According to DFT-r2SCAN, SrAuGe (space group I41md) has a formation energy of -0.75 eV/atom.
At the r2SCAN+rVV10 level, Co3MnSe4 (space group Pmn21) shows a formation energy of -0.41 eV/atom.
At the DFT-r2SCAN level, FeAuSi2 (space group Cc) shows a volume of 13.7 Å³/atom.
According to DFT-r2SCAN, ZrTi3CrMn3Fe4 (space group R3m) has a density of 6.68 g/cm³, a cohesive energy of 4.42 eV/atom and a states at Fermi level of 0.565 per eV per atom.
At the DFT-r2SCAN level, Ta3Fe6ZnGeSb (space group Imm2) shows a net magnetic moment of 0.00 μB/atom.
At the r2SCANh level, Li3Ag2Al5S10 (space group Pna21) shows a computed least direct gap of 3.99 eV, a density of 2.81 g/cm³ and an energy above competing phases of 3 meV/atom.
At the DFT-r2SCAN level, Ir4B (space group Pm) shows a density of 19.67 g/cm³, an energy above competing phases of 213 meV/atom, a cohesive energy of 6.85 eV/atom and a states at Fermi level of 1.01 per eV per atom.
At the r2SCAN+U level, YMo16O44 (space group P1) shows a density of 4.06 g/cm³ and an energy above competing phases of 3 meV/atom.
According to DFT-r2SCAN, K2Nb5O9 (space group P4/mmm) has a bulk modulus of 197 GPa.
At the DFT-r2SCAN level, Ca3WInAs5 (space group Pm) shows a formation energy of -0.76 eV/atom.
According to diffusion Monte Carlo on cohesion (with LDA's fixed nodes), anti-bixbyite Be3P2 has a cohesive energy by diffusion Monte Carlo of 3.63 eV per atom.
According to DFT-r2SCAN, Zr2TiN4 (space group I-42d) has a computed least direct gap of 0.68 eV.
According to r2SCAN+U+rVV10, FeScSb2O6 (space group P-1) has a computed least direct gap of 1.25 eV.
According to r2SCAN+rVV10, ZrSn2O4 (space group P21/c) has a bulk modulus of 41 GPa.
At the DFT-PBEsol level, LaCoPt4 (space group P6/mmm) shows a formation energy of -0.61 eV/atom.
At the DFT-r2SCAN level, La3Y2Si5 (space group Pnma) shows a computed band gap of 0.00 eV.
According to DFT-r2SCAN, In2NbO5 (space group Cm) has a computed band gap of 2.62 eV.
At the DFT-r2SCAN level, Rh3V2O10 (space group P21/c) shows a bulk modulus of 119 GPa.
At the r2SCAN+U level, NiMnHTeO6 (space group P21) shows a volume of 9.9 Å³/atom.
At the a search for other structures (r2SCAN+U, from learned potentials' guesses) level, CeMnCl6 (space group P42nm) shows a height above the crystal of the lowest other structure that a search finds of -9 meV per atom.
At the r2SCAN+U level, VTcO4 (space group I41md) shows a formation energy of -2.12 eV/atom.
At the r2SCAN+rVV10 level, Y4CoPd3Sb4 (space group P-43m) shows a formation energy of -1.09 eV/atom.
According to DFT-r2SCAN, Y2HfSi (space group Pnma) has a formation energy of -0.34 eV/atom.
At the DFT-r2SCAN level, LiBe4P3 (space group R-3m) shows a shear modulus of 56 GPa and a Young's modulus of 133 GPa.